Calculated properties

antipolar orthorhombic Pbca ZrO2 with cation fractions of 12.5% lanthanum and 12.5% tantalum (fully relaxed, single Zr24La4Ta4O64 SQS) was studied in r2SCAN+rVV10, where its volume per cation equals 34.69 Å3. rock salt-type Al0.75Sc0.25N:Gd (12.5% of cations) (fully relaxed, single Al30Sc12Gd6N48 SQS) was studied in r2SCAN+rVV10, where its volume per cation equals 20.40 Å3. Within r2SCAN+rVV10, layered hexagonal AlN doped with 41.7 cat% Sc, held flat (epitaxial constraint: wurtzite-phase (0001), biaxial strain -2%, single quasirandom configuration, Al28Sc20N48) is found to have a volume per cation of 20.84 Å3, a ratio of lattice constants c/a of 1.413 and a mean in-plane stress (tensile positive) of -36.4 GPa. Within r2SCAN+rVV10, Ca,O-codoped wurtzite Al0.67Sc0.33N with 8.33% of the cation sites occupied by Ca and 8.33% of the anion sites by O (unstressed, one Al28Sc16Ca4N44O4 SQS, +P to −P along the lowest unconstrained path located, 48 f.u. switched) is found to have a volume per cation at the transition state of 23.74 Å3, a c/a at the transition state of 1.422 and a computed VBM–CBM gap (at the transition state) of 2.5 eV. Within r2SCAN+rVV10, polar orthorhombic (Pca21) ZrO2 ((001) film at 0% biaxial strain, uniform polarization reversal with oxygen crossing the cation planes, through Pbcm) is found to have a volume per cation at the transition state of 33.04 Å3 and a computed VBM–CBM gap (at the transition state) of 4.5 eV. polar orthorhombic (Pca21) ZrO2 with La on 3.12% of the cation sites and Ta on 3.12% of the cation sites (zero external stress, single Zr30LaTaO64 SQS cell, concerted ferroelectric switching via tetragonal geometry) was studied in r2SCAN+rVV10, where its volume per cation at the transition state equals 34.29 Å3 and its computed VBM–CBM gap (at the transition state) equals 4.3 eV. Gd-doped zinc-blende AlN (41.7% of cations replaced) (fully relaxed, single Al28Gd20N48 SQS) was studied in r2SCAN+rVV10, where its volume per cation equals 26.59 Å3. Within r2SCAN+rVV10, P6_3mc ZnO ((0001) growth plane, -3% biaxial strain) is found to have a volume per cation of 22.70 Å3, a ratio of lattice constants c/a of 1.712, an average internal structural parameter u of 0.3638 and a mean in-plane stress (tensile positive) of -6.9 GPa.